First-principles data

| compound | symmetry | case | theory | result |
|---|---|---|---|---|
| calcite-type gallium orthoborate | - | - | r²SCAN | mean linear thermal expansion at 300 K in the full quasi-harmonic approximation by r2SCAN 6.2 10⁻⁶/K; share of the positive part of the expansion at 300 K that modes with a negative Grüneisen parameter cancel, by r2SCAN 0.00 %; ratio of the lattice thermal conductivity to the linear expansion at 300 K in r2SCAN 2.84 MW/m |
| tetragonal Cu3 K1 O4 | P4/mmm, #123 | temperature: 300 | r2SCAN+U | share of the heat-carrying phonons' scattering that is by four-phonon collisions at 300 K by the Boltzmann equation in r2SCAN+U 19.1 %; free path beyond which half of the heat is carried at 300 K by the Boltzmann equation in r2SCAN+U 8.5 nm |
| NO2F | P-1 | - | r2SCAN+rVV10 | magnetic moment 0.0 μB/atom |
| orthorhombic Ba1 O11 V4 | Cmc2_1, #36 | - | r2SCAN+U | formation energy -2.4 eV/atom |